Simulation summary

| Compound | Symmetry | System | Method | Remark | Highest phonon wavenumber at q = 0 (without LO–TO splitting) [1/cm] |
|---|---|---|---|---|---|
| trigonal NbAlN2 | #164 | under biaxial strain of -1.2% in the (0001) plane | MACE-MPA-0 (machine-learned potential) | without LO-TO splitting | 672 |
| trigonal Bi5SbTe6 | #156 | - | GFN1-xTB (tight binding) | without LO-TO splitting | 203 |
| rhombohedral K2ClBr | #166 | under biaxial strain of +1% in the (0001) plane | DFT (PBEsol) | without LO-TO splitting | 145 |
| rhombohedral CoPdNi2 | #160 | - | EAM (force field) | without LO-TO splitting | 295 |
| antimony | - | nanosheet | PET-OMat-S (machine-learned potential) | without LO-TO splitting | 204 |
| rhombohedral Zn2SeTe | #166 | - | MACE-MPA-0 (machine-learned potential) | without LO-TO splitting | 152 |
| monoclinic InAuS3 | #15 | - | PET-OMAD-S (machine-learned potential) | without LO-TO splitting | 339 |
| hexagonal NaBeSb | #194 | - | PBEsol+D3 | without LO-TO splitting | 540 |
| orthorhombic HfTi2MoSi4 | #47 | - | DFT (PBE) | without LO-TO splitting | 368 |
| hexagonal close-packed zirconium | - | under biaxial strain of -3.6% in the (0001) plane | ADP (force field) | without LO-TO splitting | 175 |
| B2 TiZn | Pm-3m | - | SevenNet-l3i5 (machine-learned potential) | without LO-TO splitting | 223 |
| trigonal InGa3Se3S | #156 | under uniaxial strain of +3% in the [1-100] direction | PET-MAD-S 1.6+D3(BJ) (machine-learned potential) | without LO-TO splitting | 307 |
| hexagonal Na4BaCS | #187 | - | SevenNet-l3i5 (machine-learned potential) | without LO-TO splitting | 271 |
| trigonal In2Ga2Se3Te | #156 | - | PET-MAD-S 1.6+D3(BJ) (machine-learned potential) | without LO-TO splitting | 264 |
| tetragonal Hg2ClI | #107 | under uniaxial strain of +1% in the [110] direction | rev-vdW-DF2 | without LO-TO splitting | 231 |
| rock-salt VC | Fm-3m | - | PET-OMAD-S (machine-learned potential) | without LO-TO splitting | 570 |